rev-vdW-DF2 predicts that the CH3CH2O/Rh(111) adsorption system (remark: this method missed its lab check) has a formation energy (against CH4(g), H2O(g) and H2(g)) of 1.19 eV.
ωB97M-V/SMD//B3LYP-D4 predicts that the seventh transition state in the aqueous cleavage of the Si-O bond of SiF3-OSi(NH2)3 (a cluster model of silicon oxynitride) by HF2⁻ (3 further explicit waters, etchant at 1 mol/L, associative path; at this point: Si-O breaks) has a Si-O Wiberg bond order (bond to the leaving group) of 0.05, an intrinsic atomic orbital charge on the central Si of 2.08 e and an intrinsic atomic orbital charge on the leaving O of -0.91 e.
optB88-vdW//rev-vdW-DF2 gives the H-transfer step from adsorbed CHOH to the Mo(111) surface, CHOH* → COH* + H* (remark: the same calculation in rev-vdW-DF2 missed its lab check) an activation barrier from the adsorbed reactant of 0.49 eV.
PBE0-D3(BJ)/SMD//B3LYP-D4 gives the aqueous cleavage of the Si-H bond of Si(OH)-H on an edge of a ten-atom cage cut from silicon and capped with H, as on a (100) face (a cluster model of silicon) by HF (3 further explicit waters, etchant at 1 mol/L, an alternative to the lowest path found, associative path) (remark: this method missed its lab check) a Gibbs energy barrier at 25 °C (largest rise from the reactants or any minimum reached first) of 71.7 kJ/mol.
a mean-field microkinetic model on rev-vdW-DF2 (worse than guessing on published processes) gives Ru3(CO)12/Al(CH3)3/H2 thermal ALD of RuAl (dosed in that order) on Al-terminated RuAl(100) (doses: 10 Pa for 2 s then 100 Pa for 10 s then 100 Pa for 10 s, with 5 s purges) (remark: this model missed its lab check; growth from the precursor alone may be false; the model has no sink for the precursor's carbon, so any that stays limits growth; no growth of RuAl, with solid Al2O3 favoured; that may be false, as this functional puts deposition too far uphill) a net Al growth per cycle (300 °C) of 0.00 atoms/nm² and a net Ru growth per cycle (300 °C) of 0.00 atoms/nm².
transition-state theory on r²SCAN+rVV10 predicts that MoO2Cl2 adsorbed on a full inhibitor layer of trichloro(propyl)silane (bound by Si(nPr)Cl3 + H* → SiC3H7Cl2* + HCl; 2.7 per nm²), less one molecule per cell, on amorphous Al2O3 film surface with an areal OH density of 7.2/nm² (1.11 nm² surface unit cell) (remark: not checked against measurements; one patch of a glass that a learned potential made; the slab has a lower form; with estimated vibrations) has a Arrhenius activation energy of molecular desorption (400 °C) of 1.14 eV, a log10 of the prefactor of molecular desorption in s⁻¹ (400 °C) of 18.3, a log10 of the rate constant of molecular desorption in s⁻¹ (250 °C) of 7.4, a log10 of the rate constant of molecular desorption in s⁻¹ (400 °C) of 9.8 and a log10 of the rate constant of molecular desorption in s⁻¹ (550 °C) of 11.4.
r²SCAN+rVV10 predicts that a surface O atom (bonded to Si, and to Hf of the adsorbate; 0.3 Å below the adsorbate-free surface's top heavy atom) beside the adsorbed product of the step Hf-O-H* + Sn(NMe2)4 → Hf-O-Sn(NMe2)3* + HNMe2 (earlier: HfCl4 binds at O-H and loses Cl as HCl, then H2O replaces the grafted group's Cl with OH, releasing HCl (three times)) on (101) surface of α-cristobalite SiO2 with a single-silanol density of 4.9 nm⁻² (θ = 0.61 nm⁻²) (remark: the product may have lower forms) has a bond length O-Si of 1.60 Å and a bond length O-Hf (to the adsorbate) of 1.96 Å.
r²SCAN + SOC + a Boltzmann size-effect model gives ZrNi2Si2 in I4/mmm, #139 (no grain boundaries, completely diffuse surface scattering, orientation average) (remark: not checked against measurements; its bulk resistivity comes from a calculation that missed its lab check) a square-wire resistivity at 295 K (5 nm wide) of 33.9 μΩ cm, a square-wire resistivity at 295 K (10 nm wide) of 23.6 μΩ cm, a square-wire resistivity at 295 K (20 nm wide) of 18.3 μΩ cm and a square-wire resistivity at 295 K (50 nm wide) of 15.3 μΩ cm.
rev-vdW-DF2 gives the surface reaction NH2(a) → NH(a) + H(a) on Ru(0001) at a pre-existing NH coverage of 5.9 nm⁻² (1.02 nm² surface supercell) (remark: not checked against measurements; the layer rearranges into a lower form than its reference) a reaction energy (each species adsorbed separately) of -0.38 eV.
ωB97M-V//ωB97X-D3(BJ) gives electron-impact ion-pair formation from gas-phase InH2I giving InHI⁺ and H⁻ (remark: not checked against measurements) a thermochemical threshold energy at 0 K of 9.19 eV.
ωB97X-D3(BJ) predicts that gaseous SnCl3(NCO)⁻ (doublet, anion of: trichloro(isocyanato)tin) has a Hirshfeld charge on the Sn atom of 0.43 e, a least positive Hirshfeld charge on one Cl atom of -0.35 e, a most positive Hirshfeld charge on one Cl atom of -0.30 e, a Hirshfeld charge on the isocyanato ligand of -0.43 e, a Hirshfeld spin population on the Sn atom of 0.44 and a lowest Hirshfeld spin population on one Cl atom of 0.09.
RPBE//r²SCAN+rVV10 predicts that the removal of one surface atom as SiF4(g) on half-OH, half-H terminated Si(100)-(2×1) surface (one of each per dimer, every OH on the same side of the row) with F in place of 3.4 OH per nm² (surface unit cell of 1.18 nm²) (remark: not checked against measurements; an upper bound) has a removal energy (at the easiest site found, with any ligands taken from the surface) of 4.36 eV.